First-principles data

According to r2SCAN, the (21-32) twin boundary in hcp Hf has a min. Hf-Hf interatomic distance, d_min of 2.80 angstrom. According to r2SCAN, the (-111) twin boundary in monoclinic HfO2 has a r_min(Hf–Hf) of 3.26 angstrom, a min. Hf–O distance, d_min of 1.99 angstrom and a r_min(O–O) of 2.40 angstrom. At the r2SCAN level, the Σ3 (11-1)/(-1-15)[1-10] asymmetric tilt grain boundary in rock-salt HfN shows a min. Hf-Hf interatomic distance, d_min of 3.06 angstrom, a shortest hafnium-nitrogen distance of 2.10 angstrom and a min. N-N interatomic distance, d_min of 3.02 angstrom.